MACE-MPA-0 (machine-learned potential) predicts that tetragonal Ag3 La4 Pd1 (P4/mmm) has a formation energy per atom of -0.4 eV/atom. HSE06 predicts that NbPd2Zn3 (P4mm) has a formation energy per atom of -0.4 eV/atom.